{"formula": "cubic potassium magnesium fluoride (100) on rhombohedral Ba3P2O8(0001)", "xc": "r2SCAN+rVV10 with HSE06 band edges", "valence offset (film less substrate) [eV]": -2.01, "conduction offset (film less substrate) [eV]": 0.728}
{"formula": "Hf6NiAlSb", "sg": "I4cm", "xc": "DFT (r2SCAN)", "energy given off on taking up solid Mg [eV per Mg atom]": 0.00, "mass that the first step takes up as Mg [%]": 0.0}
{"formula": "ZnTe/GaSb on GaSb(110)", "xc": "HSE06+SOC", "hole barrier from the first layer into the second [eV]": -0.782, "calculated first layer's gap [eV]": 1.95, "calculated second layer's gap [eV]": 0.593, "measured": "the interface of GaSb with ZnTe: valence band offset = 0.34 eV (GaSb's edge is the higher, (110) face, crystalline ZnTe on GaSb(110), photoemission)"}
{"formula": "cubic lithium antimonide (111) covered by cubic vanadium dihydride (110), lattice match 2", "xc": "r2SCAN+rVV10", "shortest distance across [Å]": 1.69, "interface dipole [eV]": 1.19}
{"formula": "Fm-3m BaF2(110) on P42/mnm MgF2(110)", "xc": "r2SCAN+rVV10 with HSE06 band edges", "valence offset (film less substrate) [eV]": 0.961, "conduction offset (film less substrate) [eV]": 0.165}
{"formula": "film of nickel(111) on zirconia(110) (polar orthorhombic hafnia structure)", "xc": "r2SCAN+rVV10 with HSE06 band edges", "electron barrier [eV]": 2.26, "measured": "Ni on ZrO2 (cubic): Schottky barrier for electrons = 2.04 eV (single crystal, (001) face, yttria-stabilised, about 0.5 monolayer Al at interface, from gap 5.80 eV minus hole barrier, XPS)"}
{"formula": "cubic boron arsenide (111)B covered by tetragonal Ti5Si4(100), lattice match 3", "xc": "r2SCAN+rVV10", "shortest distance across [Å]": 2.06, "interface dipole [eV]": -0.947}
{"formula": "In0.5Ga0.5As0.5P0.5/Ga0.625Al0.375As, coherently strained to (001)-oriented GaAs", "xc": "HSE06+SOC", "electron barrier from the first layer into the second [eV]": 0.392, "hole barrier from the first layer into the second [eV]": 0.101, "calculated first layer's gap [eV]": 1.32, "calculated second layer's gap [eV]": 1.81}
{"formula": "P41212 SiO2(101) on C2/c Nb2O5(100)", "xc": "r2SCAN+rVV10 with HSE06 band edges", "valence offset (film less substrate) [eV]": -0.517, "conduction offset (film less substrate) [eV]": 2.93}
{"formula": "monoclinic LiPaN2", "sg": "P2/m", "xc": "DFT (r2SCAN)", "density [g/cm³]": 7.43, "energy above competing phases [meV/atom]": 152, "cohesive energy [eV/atom]": 5.81}
{"formula": "orthorhombic LuB3", "sg": "Pmma", "xc": "DFT (r2SCAN)", "mass that the first step takes up as Mg [%]": 23.4}
{"formula": "trigonal CaCd2Sb2(0001) covered by cubic TaIr3(111)", "xc": "r2SCAN+rVV10", "remark": "this method failed a lab check: work of separation", "work of separation [J/m²]": 1.96}
{"formula": "tetragonal bismuth oxychloride (001) on rhombohedral molybdenum disulfide (0001)", "xc": "r2SCAN+rVV10 with HSE06 band edges", "valence offset (film less substrate) [eV]": -2.54, "conduction offset (film less substrate) [eV]": -0.592}
{"formula": "monoclinic copper germanium selenide (010) covered by cubic SiGe(110)", "xc": "r2SCAN+rVV10", "work of separation [J/m²]": 1.99, "shortest distance across [Å]": 2.32, "interface dipole [eV]": -0.0601}
{"formula": "rhombohedral alumina(01-12) on tetragonal potassium tetrachloroplatinate (001)", "xc": "r2SCAN+rVV10 with HSE06 band edges", "valence offset (film less substrate) [eV]": -0.480, "conduction offset (film less substrate) [eV]": 4.65}
{"formula": "CsCl-type nickel beryllide", "xc": "DFT (r2SCAN)", "volume [Å³ per atom]": 8.7}
{"formula": "cubic zinc aluminate (110) covered by cubic silver(110)", "xc": "r2SCAN+rVV10", "shortest distance across [Å]": 2.27, "interface dipole [eV]": -0.312}
{"formula": "cubic zinc telluride (110) covered by cubic barium stannate (100)", "xc": "r2SCAN+rVV10", "work of separation [J/m²]": 0.786, "shortest distance across [Å]": 2.00, "interface dipole [eV]": -0.843}
{"formula": "Zr12O13", "sg": "C2", "xc": "DFT (r2SCAN)", "formation energy [eV per atom]": -2.98}
{"formula": "film of rhenium(0001) on TaN-terminated ditantalum nitride (10−11) (ε-Fe2N type)", "xc": "r2SCAN+rVV10", "work of separation [J/m²]": 3.59, "work of adhesion (at most twice the metal's surface energy) [J/m²]": 3.59, "contact angle [degrees]": 83.2, "spacing [Å]": 2.11}
{"formula": "orthorhombic calcium chloride (010) on cubic gallium arsenide (100)", "xc": "r2SCAN+rVV10 with HSE06 band edges", "valence offset (film less substrate) [eV]": -3.66, "conduction offset (film less substrate) [eV]": 2.08}
{"formula": "rhombohedral sodium azide (01-12) covered by cubic zinc sulfide (100)", "xc": "r2SCAN+rVV10", "work of separation [J/m²]": 0.463, "shortest distance across [Å]": 2.17, "interface dipole [eV]": 1.50}
{"formula": "Ge0.875Si0.125/Ge0.21875Si0.78125, coherently strained to (001)-oriented Si", "xc": "HSE06+SOC", "electron barrier from the first layer into the second [eV]": -0.267, "hole barrier from the first layer into the second [eV]": 0.689, "calculated first layer's gap [eV]": 0.534, "calculated second layer's gap [eV]": 0.956}
{"formula": "cubic germanium(111) covered by cubic magnesium germanide (111)", "xc": "r2SCAN+rVV10", "work of separation [J/m²]": 1.18, "shortest distance across [Å]": 2.64, "interface dipole [eV]": -1.75}